Calculations on the reaction Si3H8(g) + H* → SiH3* + Si2H6(g) (exchange with a surface group; the molecule's Si atom gives one of its own H atoms to the leaving group, and takes the surface's) at a surface Si atom on hydrogen-terminated Si(110) surface (1.25 nm² cell) with transition-state theory on RPBE//r2SCAN+rVV10 (remark: not checked against measurements) yield a log10 of the rate of crossing the barrier in s⁻¹ (from the gas at 1 Torr, per free site, 400 °C) of -13.6, a log10 of the rate of crossing the barrier in s⁻¹ (from the gas at 1 Torr, per free site, 600 °C) of -10.2, a log10 of the rate of crossing the barrier in s⁻¹ (from the gas at 1 Torr, per free site, 800 °C) of -8.0 and a log10 of the rate of crossing the barrier in s⁻¹ (from the gas at 1 Torr, per free site, 1000 °C) of -6.4.

With transition-state theory on RPBE//r2SCAN+rVV10, we obtain for the etch step (*O)3SiF + HCl(g) → (*O)2SiClF + *OH (HCl breaking the Si-O back bond) on amorphous SiO2 surface bearing 4.1 OH per square nanometre (at a site where one Si atom starts bonded to F at 1.58, O at 1.60, O at 1.61, O at 1.63 Å, 1.45 nm² cell) (remark: r2SCAN+rVV10 missed its lab check on barriers; one patch of a glass that a learned potential made; one site of one small amorphous model; the reference surface relaxed to a lower form; the surface is metastable, as it has a lower form) a log10 of the rate of crossing the barrier in s⁻¹ (from the gas at 1 Torr, per free site, 25 °C) of -22.6, a log10 of the rate of crossing the barrier in s⁻¹ (from the gas at 1 Torr, per free site, 250 °C) of -11.9 and a log10 of the rate of crossing the barrier in s⁻¹ (from the gas at 1 Torr, per free site, 600 °C) of -6.2.